Computed values

Task: estimate the PBEsol result for ordered Sn0.25Si0.75O2 (space group C2) (+3% (001) biaxial strain, out-of-plane dimension fixed).
Answer: mean distance to the nearest neighbour 1.650 Å, shortest distance from O to its first shell of neighbours 1.616 Å and longest distance from O to its first shell of neighbours 1.636 Å

Task: estimate the PBE result for PtAl5 (space group P4/mmm) (on the lattice of NiAl5).
Answer: mean distance to the nearest neighbour 2.723 Å and mean distance from the Pt site to its 12 nearest neighbours 2.711 Å

Task: estimate the PBEsol result for 6H-zinc monoselenide (uniaxially strained by +3% along [1-100], zero transverse strain).
Answer: mean distance to the nearest neighbour 2.455 Å, shortest distance from Se to its first shell of neighbours 2.453 Å and longest distance from Se to its first shell of neighbours 2.476 Å

Q: What does r2SCAN give for lead zirconate titanate 50/50 (space group Pmm2) (+1% (001) biaxial strain, out-of-plane dimension fixed)?
A: The mean distance to the nearest neighbour is 2.045 Å, the shortest distance from O to its first shell of neighbours is 1.757 Å and the longest distance from O to its first shell of neighbours is 2.139 Å.

Q: What does PBEsol give for a 2D sheet of copper monoxide (constrained to the SnO lattice)?
A: The mean distance to the nearest neighbour is 1.910 Å and the mean distance from the Cu site to its 4 nearest neighbours is 1.910 Å.

Q: What does PBEsol give for ordered Mg0.75Zn0.25S (space group Pm-3m) (-2.25% (001) biaxial strain, out-of-plane dimension fixed)?
A: The mean distance to the nearest neighbour is 2.512 Å, the shortest distance from Mg to its first shell of neighbours is 2.512 Å and the longest distance from Mg to its first shell of neighbours is 2.570 Å.

Q: What does PBEsol give for Pt2PdNiSi4 (space group Pm) (+3.6% shear strain between [100] and [010])?
A: The mean distance to the nearest neighbour is 2.363 Å, the shortest distance from Pt to its first shell of neighbours is 2.348 Å and the longest distance from Pt to its first shell of neighbours is 2.870 Å.

Task: estimate the PBE result for In7GaAsSb7 (space group R3m) (uniaxially strained by +2.4% along [0001], zero transverse strain).
Answer: mean distance to the nearest neighbour 2.825 Å, shortest distance from Ga to its first shell of neighbours 2.745 Å and longest distance from Ga to its first shell of neighbours 2.795 Å

Task: estimate the PBEsol result for a 2D sheet of HfNbSe4.
Answer: mean distance to the nearest neighbour 2.608 Å, height between the outermost atoms 3.268 Å, lattice constant a 3.548 Å, lattice constant b 6.174 Å and mean distance from the Nb site to its 6 nearest neighbours 2.603 Å

Task: estimate the PBE result for Ti6CN5 (space group P-3m1) (constrained to the Hf6CN5 lattice).
Answer: mean distance to the nearest neighbour 2.259 Å and mean distance from the Ti site to its 6 nearest neighbours 2.278 Å

Q: What does r2SCAN give for Ge6Sn2Se7Te (space group Pm) (+3% (001) biaxial strain, out-of-plane dimension fixed)?
A: The mean distance to the nearest neighbour is 2.624 Å, the shortest distance from Se to its first shell of neighbours is 2.516 Å and the longest distance from Se to its first shell of neighbours is 3.447 Å.

Task: estimate the PBE result for HfNbGe4 (space group F222) (+3% (001) biaxial strain, out-of-plane dimension fixed).
Answer: mean distance to the nearest neighbour 2.720 Å, shortest distance from Ge to its first shell of neighbours 2.712 Å and longest distance from Ge to its first shell of neighbours 3.480 Å

Task: estimate the PBE result for MnRuCo2Pb2 (space group P-3m1) (+1.5% uniaxial strain along [1-100], other dimensions held).
Answer: mean distance to the nearest neighbour 2.686 Å, shortest distance from Pb to its first shell of neighbours 2.645 Å and longest distance from Pb to its first shell of neighbours 3.078 Å

Task: estimate the PBEsol result for a 2D sheet of BaSn3O4.
Answer: mean distance to the nearest neighbour 2.191 Å, height between the outermost atoms 2.478 Å, lattice constant a 4.263 Å, lattice constant b 7.191 Å and mean distance from the Ba site to its 4 nearest neighbours 2.494 Å

Q: What does PBEsol give for IrCoNi2Si4 (space group Pm) (+2.4% (001) biaxial strain, out-of-plane dimension fixed)?
A: The mean distance to the nearest neighbour is 2.322 Å, the shortest distance from Co to its first shell of neighbours is 2.325 Å and the longest distance from Co to its first shell of neighbours is 2.800 Å.

Task: estimate the PBE+D3(BJ) result for SbNbP2I2 (space group P-6m2) (on the lattice of SbNbP2Br2).
Answer: mean distance to the nearest neighbour 2.747 Å and mean distance from the I site to its 3 nearest neighbours 2.788 Å

Q: What does r2SCAN give for lithium zinc antimonide (space group P4/nmm) (+1.5% (100) biaxial strain, out-of-plane dimension fixed)?
A: The mean distance to the nearest neighbour is 2.796 Å, the shortest distance from Sb to its first shell of neighbours is 2.746 Å and the longest distance from Sb to its first shell of neighbours is 3.109 Å.

Task: estimate the PBE result for LiAuS (space group Fddd) (+3% (100) biaxial strain, out-of-plane dimension fixed).
Answer: mean distance to the nearest neighbour 2.441 Å, shortest distance from Au to its first shell of neighbours 2.345 Å and longest distance from Au to its first shell of neighbours 2.345 Å

Q: What does PBEsol give for ZnRuP2 (space group R3m) (on the lattice of CdRuP2)?
A: The mean distance to the nearest neighbour is 2.309 Å and the mean distance from the Zn site to its 4 nearest neighbours is 2.439 Å.

Task: estimate the PBEsol result for ordered In0.5Ga0.5Sb (space group Cm) (+2.4% (100) biaxial strain, out-of-plane dimension fixed).
Answer: mean distance to the nearest neighbour 2.732 Å, shortest distance from In to its first shell of neighbours 2.825 Å and longest distance from In to its first shell of neighbours 2.870 Å

Task: estimate the PBEsol result for Fe4Co3Ni (space group P4/mmm) (+1.12% shear strain between [100] and [001]).
Answer: mean distance to the nearest neighbour 2.413 Å, shortest distance from Co to its first shell of neighbours 2.406 Å and longest distance from Co to its first shell of neighbours 2.440 Å

Task: estimate the PBEsol result for SnZrNb2O8 (space group Pmm2) (constrained to the SnZrTi2O8 lattice).
Answer: mean distance to the nearest neighbour 2.029 Å and mean distance from the Nb site to its 4 nearest neighbours 2.013 Å

Task: estimate the PBEsol result for KLiBi2O6 (space group R32) (on the lattice of KLiNb2O6).
Answer: mean distance to the nearest neighbour 2.021 Å and mean distance from the Bi site to its 6 nearest neighbours 2.050 Å

Task: estimate the PBEsol result for Zn3S2Se (space group P3m1) (-4.5% (0001) biaxial strain, out-of-plane dimension fixed).
Answer: mean distance to the nearest neighbour 2.272 Å, shortest distance from S to its first shell of neighbours 2.250 Å and longest distance from S to its first shell of neighbours 2.266 Å

Task: estimate the PBE result for NbZr3N4 (space group Cmmm) (+4.5% shear deformation between [001] and [100]).
Answer: mean distance to the nearest neighbour 2.222 Å, shortest distance from Zr to its first shell of neighbours 2.225 Å and longest distance from Zr to its first shell of neighbours 2.333 Å

Q: What does PBEsol give for hexagonal Pd2Ge (+3% (0001) biaxial strain, out-of-plane dimension fixed)?
A: The mean distance to the nearest neighbour is 2.575 Å, the shortest distance from Ge to its first shell of neighbours is 2.527 Å and the longest distance from Ge to its first shell of neighbours is 2.737 Å.

Q: What does PBE give for a 2D sheet of WVS2Te2 (biaxially strained in plane by -1.5%)?
A: The mean distance to the nearest neighbour is 2.480 Å, the height between the outermost atoms is 3.332 Å, the shortest distance from W to its first shell of neighbours is 2.380 Å and the longest distance from W to its first shell of neighbours is 2.408 Å.

Q: What does PBE+D3(BJ) give for WTi3S3Se5 (space group Pm) (constrained to the WMo3S3Se5 lattice)?
A: The mean distance to the nearest neighbour is 2.442 Å and the mean distance from the Ti site to its 6 nearest neighbours is 2.471 Å.

Task: estimate the PBE result for a 2D sheet of ordered MoS1.5Se0.5 (biaxially strained in plane by +2%).
Answer: mean distance to the nearest neighbour 2.446 Å, height between the outermost atoms 3.242 Å, shortest distance from S to its first shell of neighbours 2.419 Å and longest distance from S to its first shell of neighbours 2.436 Å

Q: What does r2SCAN give for HfTi2Mo3N6 (space group P3m1) (+1.6% biaxial strain in the (0001) plane, other dimensions held)?
A: The mean distance to the nearest neighbour is 2.185 Å, the shortest distance from Ti to its first shell of neighbours is 2.130 Å and the longest distance from Ti to its first shell of neighbours is 2.164 Å.

Task: estimate the PBE result for NiCu3 (space group Pmmm) (-3.6% (001) biaxial strain, out-of-plane dimension fixed).
Answer: mean distance to the nearest neighbour 2.458 Å, shortest distance from Cu to its first shell of neighbours 2.458 Å and longest distance from Cu to its first shell of neighbours 2.591 Å

Task: estimate the PBE+D3(BJ) result for In5Ga3Te3Se5 (space group Cm) (uniaxially strained by -3% along [010], zero transverse strain).
Answer: mean distance to the nearest neighbour 2.600 Å, shortest distance from Te to its first shell of neighbours 2.648 Å and longest distance from Te to its first shell of neighbours 2.807 Å